Crystal, Symmetry, System, Method, Vacuum work function [eV], experiment
Y3Se2, R-3m, (01-15) surface, DFT-r2SCAN, 3.0, -
monoclinic Ta3Zr2Si4 (1 0 2) surface, No. 14, -, DFT-r2SCAN, 4.2, -
C49 hafnium disilicide (0 1 0) surface, -, -, DFT-PBEsol, 4.3, HfSi2 (Cmcm): work function = 4.51 eV (298 K)
fcc platinum (1 0 0) surface, -, -, DFT-r2SCAN, 5.7, work function = 5.8 eV ((100) face)
hexagonal Ti2Ge (10-12) surface, No. 194, -, DFT-r2SCAN, 4.0, -
orthorhombic PtGd3 (0 1 0) surface, No. 62, -, DFT-r2SCAN, 2.6, -
tetragonal GaNb3 (1 1 0) surface, No. 86, -, DFT-r2SCAN, 4.0, -
tetragonal Pd3Ge (1 0 1) surface, No. 140, -, RPBE, 4.7, -
MoPt2-type Pt2V (1 1 0) surface, -, -, DFT-r2SCAN, 5.0, -
orthorhombic TaY3N4 (2 0 1) surface, No. 65, -, DFT-r2SCAN, 1.6, -
orthorhombic Ga2MoTi3 (0 1 0) surface, No. 65, -, DFT-r2SCAN, 4.3, -
ZrTi2Bi, Cmcm, (110) surface, DFT-r2SCAN, 3.7, -
hexagonal GaCo3Zr2 (10-12) surface, No. 194, -, DFT-r2SCAN, 3.5, -
antiperovskite CuFe3N (1 1 1) surface, -, -, DFT-r2SCAN, 5.2, -
In2SbTe, P4/mmm, (210) surface, r2SCAN+rVV10, 4.4, -
tetragonal InPd2Hf2 (2 1 0) surface, No. 127, -, DFT-r2SCAN, 4.3, -
monoclinic BaLi3Ge2 (2 0 -1) surface, No. 12, -, DFT-r2SCAN, 2.2, -
D0a Ni3Ta (2 0 1) surface, -, spin-restricted, DFT-r2SCAN, 4.8, -
WGeAs, C2/m, (20-1) surface, DFT (LDA), 4.9, -
monoclinic Ru4U2Dy3 (3 1 0) surface, No. 12, -, DFT-r2SCAN, 3.3, -
delta-AuSn, P63/mmc, (11-22) surface, RPBE, 4.2, -
Heusler SnFeCo2 (1 0 0) surface, No. 225, -, DFT-r2SCAN, 4.3, -
hexagonal Sn2GaCo3 (20-21) surface, No. 191, -, DFT-r2SCAN, 4.5, -
ScCuIn2, Cmcm, (130) surface, r2SCAN+rVV10, 4.1, -